Calculated properties

Q: What does GGA-PBE give for a sheet of HgZnBr4?
A: The computed band gap is 2.11 eV.

Task: estimate the GGA-PBE result for rhombohedral CaBi₂O₄ (space group R3m).
Answer: volume 17.8 Å³ per atom

Q: What does r²SCAN give for monoclinic In₂Al₄NP₅ (space group Cm)?
A: The formation energy is -0.54 eV per atom.

Task: estimate the r²SCAN result for SnSiO4 (space group Imm2) (at 7.5 GPa) (remark: doubtful).
Answer: hole mass (harmonic mean over directions) 3.942 m_e

Task: estimate the EAM (force field) result for Co2FeMg (space group P4/mmm) (remark: doubtful: it relaxed to a cell whose proportions differ from the given one's by over 8%; without LO-TO splitting).
Answer: highest zone-center phonon frequency 295 cm⁻¹

Task: estimate the MACE-MPA-0 (machine-learned potential) result for tetragonal Pb₂SnTiO₆ (space group P4mm).
Answer: lowest optical phonon at the zone centre (negative if imaginary) -92.83 cm⁻¹

Task: estimate the GGA-PBE result for orthorhombic W₃MoSe₆Te₂ (space group Pmm2) (remark: doubtful: it includes the strain energy of another functional's geometry).
Answer: formation energy -0.41 eV per atom

Task: estimate the GGA-PBEsol result for orthorhombic MnFePtPd (space group Cmmm) (ε_biax = +2% in the (001) plane).
Answer: density of states within about 0.2 eV of the Fermi level 0.987 states/eV per atom, spin polarisation near the Fermi level -50.56 %, largest spin moment on one atom 3.576 μB, energy relative to the unstrained cell 12.14 meV/atom and mean in-plane stress, positive in tension 6.911 GPa

Task: estimate the GGA-PBE result for cubic magnesium plumbide (space group Fm-3m) (remark: doubtful).
Answer: density of states within about 0.2 eV of the Fermi level 0.097 states/eV per atom

Task: estimate the r²SCAN+rVV10 result for ReSeTe (space group P-6m2).
Answer: density of states within about 0.2 eV of the Fermi level 0.915 states/eV per atom

Task: estimate the GGA-PBE result for CuPt-ordered In2PAs (space group R3m) (+3% biaxial strain in the (0001) plane) (remark: doubtful: the gap is so narrow that the bands may be crossed or inverted).
Answer: computed band gap 0.06 eV

Task: estimate the MACE-MPA-0 (machine-learned potential) result for hexagonal CdIn₂SnO₆ (space group P-6m2) (remark: without LO-TO splitting).
Answer: highest zone-center phonon frequency 600 cm⁻¹